First-principles data

Compound; Symmetry; Case; Functional; Remark; Result
Ba2MnSeO6; P4/mmm; -; r2SCAN; not the ground state; "DOS within ~0.2 eV of EF 0.107 states/eV per atom; spin polarisation near the Fermi level 37.40 %; maximum atom-resolved spin moment 3.069 μB"
TiV6Mn2; C2/m; -; PBEsol; -; "DOS within ~0.2 eV of EF 1.019 states/eV per atom; G_VRH 62.70 GPa; Young's modulus (Voigt–Reuss–Hill average) 171.0 GPa; polycrystalline Poisson's ratio ν (Hill average) 0.364; longitudinal sound velocity vl (polycrystalline) 6.555 km/s; polycrystalline shear wave velocity 3.033 km/s"
monoclinic ordered Zr0.5Ti0.5Se2; P2/m; biaxial ε∥ = -1%, (001) plane; rVV10; -; "DOS within ~0.2 eV of EF 0.221 states/eV per atom; total energy per atom referenced to zero strain 1.221 meV atom⁻¹; mean in-plane stress (negative in compression) -0.840 GPa"
CaIrO3; P6322; +1.5% biaxial strain in the (0001) plane, other dimensions held; LDA; -; DOS within ~0.2 eV of EF 0.564 states/eV per atom
monoclinic Au3Ag7; C2/m; -; mBEEF; -; DOS within ~0.2 eV of EF 0.252 states/eV per atom
Ti3Rh2Cu2Al; Pmm2; +2.4% biaxial strain in the (001) plane; MS-B86bl; -; DOS within ~0.2 eV of EF 0.892 states/eV per atom
Ni3Ag2In; C2; at 20 GPa; SCAN; -; DOS within ~0.2 eV of EF 0.648 states/eV per atom
hexagonal SrCoNi4; P-6m2; -; r2SCAN; -; "DOS within ~0.2 eV of EF 1.095 states/eV per atom; spin polarisation near the Fermi level -77.13 %; maximum atom-resolved spin moment 1.979 μB"
orthorhombic ordered Ta1.5Nb0.5WCo; Pmm2; -; MS-B86bl; doubtful: a missing or small moment may come from starting with too little spin, or none; DOS within ~0.2 eV of EF 0.884 states/eV per atom
trigonal TaNbVN3; P3m1; biaxial ε∥ = +1%, (0001) plane; PBEsol; -; "DOS within ~0.2 eV of EF 0.142 states/eV per atom; total energy per atom referenced to zero strain 4.505 meV atom⁻¹; mean in-plane stress (negative in compression) 7.529 GPa"
cubic W3Au; Pm-3n; under uniaxial strain of +0.8% in the [111] direction; r2SCAN+SOC; doubtful; DOS within ~0.2 eV of EF 0.647 states/eV per atom
rhombohedral Zr2Ti2C3N; R-3m; -; PBEsol; -; DOS within ~0.2 eV of EF 0.245 states/eV per atom
tetragonal Sc2Rh4CdAl; P4/mmm; -; HSE06; -; DOS within ~0.2 eV of EF 0.252 states/eV per atom
cubic WCu3; Fm-3m; biaxial ε∥ = -3.6%, (001) plane; r2SCAN-L; doubtful: the average over energy may be far from the value at the Fermi level itself, and can even change the other way; DOS within ~0.2 eV of EF 0.597 states/eV per atom
CoPd4Ni2Au; P4mm; -; r2SCAN; -; "DOS within ~0.2 eV of EF 0.951 states/eV per atom; spin polarisation near the Fermi level -69.47 %; maximum atom-resolved spin moment 2.228 μB"
orthorhombic Zr2B3; Cmcm; under uniaxial strain of +2% in the [001] direction; PBEsol; -; "DOS within ~0.2 eV of EF 0.398 states/eV per atom; total energy per atom referenced to zero strain 6.497 meV atom⁻¹; uniaxial tensile stress (negative in compression) 9.136 GPa"
cubic CrIr3; Pm-3m; -; LDA; -; "DOS within ~0.2 eV of EF 0.740 states/eV per atom; mean carrier speed at the Fermi energy 5.590 10⁵ m/s; spin polarisation near the Fermi level 35.14 %; maximum atom-resolved spin moment 1.308 μB"
trigonal HfTaSnTe6; P3m1; under uniaxial strain of +1% in the [11-20] direction; LDA; -; DOS within ~0.2 eV of EF 0.520 states/eV per atom
tetragonal Pd2CuAl; P4/mmm; lattice fixed to that of Pd2CuIn; r2SCAN; -; "DOS within ~0.2 eV of EF 0.210 states/eV per atom; mean carrier speed at the Fermi energy 5.764 10⁵ m/s"
trigonal NaTiS2; P-3m1; -; r2SCAN-L; -; "DOS within ~0.2 eV of EF 0.676 states/eV per atom; mean carrier speed at the Fermi energy 2.814 10⁵ m/s"
Sn3Si2; R-3m; -; vdW-DF3-opt1; -; DOS within ~0.2 eV of EF 0.060 states/eV per atom
purple plague (AuAl2); -; under +1.5% shear between [001] and [110]; r2SCAN; -; "DOS within ~0.2 eV of EF 0.294 states/eV per atom; mean carrier speed at the Fermi energy 11.15 10⁵ m/s; total energy per atom referenced to zero strain 0.512 meV atom⁻¹; shear stress σs 0.698 GPa"
rock-salt ZnTe; Fm-3m; -; PBEsol+SOC; -; DOS within ~0.2 eV of EF 0.520 states/eV per atom
tetragonal Ni2AgCu3; P4/mmm; -; vdW-DF3-opt1; -; DOS within ~0.2 eV of EF 0.906 states/eV per atom
hexagonal Nb4ZnC2As; P-6m2; -; MS2; -; DOS within ~0.2 eV of EF 0.351 states/eV per atom
Ti5Ni3; P4/mmm; -; vdW-DF-cx; -; DOS within ~0.2 eV of EF 1.070 states/eV per atom
tetragonal Ta4OsFe3; P4/mmm; -; HSE06; -; "DOS within ~0.2 eV of EF 0.586 states/eV per atom; spin polarisation near the Fermi level 26.26 %; maximum atom-resolved spin moment 2.722 μB"
tetragonal YRh2GeP; I4mm; -; LDA; -; DOS within ~0.2 eV of EF 0.566 states/eV per atom
tetragonal Hf2Ti3CN4; I4mm; biaxial ε∥ = -3%, (110) plane; PBEsol; -; "DOS within ~0.2 eV of EF 0.327 states/eV per atom; total energy per atom referenced to zero strain 42.98 meV atom⁻¹; mean in-plane stress (negative in compression) -23.67 GPa"
monoclinic MnFeCo3PtNi2; P2/m; -; PBEsol+SOC; -; "DOS within ~0.2 eV of EF 1.129 states/eV per atom; maximum atom-resolved spin moment 2.927 μB; largest single-atom μ_orb (magnitude) 0.070 μB"
hexagonal Ta3Zr3VBi2; P-62m; -; r2SCAN+SOC; -; DOS within ~0.2 eV of EF 0.881 states/eV per atom
tetragonal Al5N3P2; I4/mmm; lattice fixed to that of Al5N3As2; HSE06; -; DOS within ~0.2 eV of EF 0.110 states/eV per atom